First-principles data

compound; symmetry; case; method; remark; result; experimental value
Cl6MoNi; R-3; -; PBEsol; -; Debye characteristic temperature from elastic data 333.0 K; -
Te; P3_121; +5.4% shear deformation between [11-20] and [1-100]; HSE06; -; calculated band gap 0.9 eV; unstrained Te (P3121): band gap 0.32 eV (298 K)
Al5PdY; P4/mmm; +1% strain along the [100] axis, no transverse cell relaxation; HSE06; -; calculated band gap 0.0 eV; -
ordered InAl0.5Ga0.5Se3; R3m; +1.5% strain applied along the [11-20] axis; r²SCAN+D3(BJ); -; electron effective mass m* 0.16 m_0; -
CoNi2Sn; P4/mmm; on the lattice of RhNi2Sn; PBEsol; -; "mean density of states in a window of roughly ±0.2 eV centred on EF 1.171 states/eV per atom; mean Fermi speed 1.494 10⁵ m/s; near-EF spin polarization -76.86 %; highest spin moment of any atom 0.931 Bohr magnetons"; -
As4Bi5Te; Immm; -; r2SCAN; -; V/N 28 Å³/atom; -
BiH3; Ama2; -; r²SCAN+D3(BJ); doubtful: it relaxed to a cell whose proportions differ from the given one's by over 8%; V/N 18 Å³/atom; -
Hf3SSe5; P31m; -; r2SCAN; -; calculated band gap 0.9 eV; -
Ca2MnS3; C2/m; 6 GPa; PBEsol+DMFT; -; "max. long-lived d moment (PM state) 4.753 Bohr magnetons; max. d-shell μ_inst 4.779 Bohr magnetons"; -
1T-PtSe2; -; -; AM05; doubtful: it includes the strain energy of another functional's geometry; ΔEf -0.3 eV per atom; -
Zr5Se8Te2; P3m1; -2% biaxial strain in the (0001) plane; rev-vdW-DF2; -; "mean density of states in a window of roughly ±0.4 eV centred on EF 0.247 states/eV per atom; E_strained − E_unstrained 6.911 meV/atom; direction-averaged in-plane stress σip (positive for tension) -2.277 GPa"; -
VCu5; Cmmm; -; r2SCAN; -; magnetization M 0.4 μB per atom; -
Al2N2Ti3V; P-6m2; -; HSE06; -; calculated band gap 0.0 eV; -
Bi2O7Si2; Fd-3m; -; MACE-MPA-0 (machine-learned potential); -; "longitudinal sound velocity vl (polycrystalline) 6.477 km s⁻¹; isotropic aggregate VS 3.301 km s⁻¹; Debye characteristic temperature from elastic data 492.6 K"; -
Co2CuNi; P2_1/m; -; EAM (force field); -; "isotropic shear modulus μ (Hill approximation) 68.84 GPa; VRH Young's modulus 181.5 GPa; Poisson's ratio (Voigt–Reuss–Hill average) 0.318; longitudinal sound velocity vl (polycrystalline) 5.395 km s⁻¹; isotropic aggregate VS 2.785 km s⁻¹; Debye characteristic temperature from elastic data 414.6 K"; -
Heusler LuNi2Sn; Fm-3m; on the lattice of UNi2Sn; CHGNet 0.3.0 (machine-learned potential); -; "C11 124.2 GPa; C12 105.3 GPa; C44 -230.1 GPa"; -
Ag2Rb2Se4Zr; C222; 1 GPa; HSE06; -; "onset of the high-absorption region (α ≥ 10/μm) 3.503 eV; R(589 nm) 16.52 %; refractive index at 589 nm 2.369; optical extinction coefficient at a wavelength of 589 nm 0.000; refractive index at 193 nm 1.873; optical extinction coefficient at a wavelength of 193 nm 1.162"; -
AgBr5ClCs2Sn; I4mm; -; PET-OMAD-S (machine-learned potential); -; V/N 32 Å³/atom; -
Si2H2Cl4; P21/c; -; LAK; doubtful; mh* (harmonic average over directions) 5.921 m_0; -
Ge7Si4Sn3; R3m; ordered R3m structure with 29% unlike-atom pairs; GFN1-xTB (tight binding); -; min. optical phonon freq. at Γ (imag. as negative) 24.40 cm⁻¹; -
AlCu4Li; C2/m; -; PBEsol+D3(BJ); -; mean density of states in a window of roughly ±0.2 eV centred on EF 0.295 states/eV per atom; -
CaSb2Zn; I4/mmm; -; PET-OMAD-S (machine-learned potential); -; "C44 21.36 GPa; Poisson's ratio (Voigt–Reuss–Hill average) 0.255; longitudinal sound velocity vl (polycrystalline) 3.692 km s⁻¹; isotropic aggregate VS 2.117 km s⁻¹; Debye characteristic temperature from elastic data 240.9 K"; -
Si2Sn; I4/mmm; -; PBEsol; -; V/N 19 Å³/atom; -
F6K2W; P-62m; -; mBEEF; -; calculated band gap 0.0 eV; -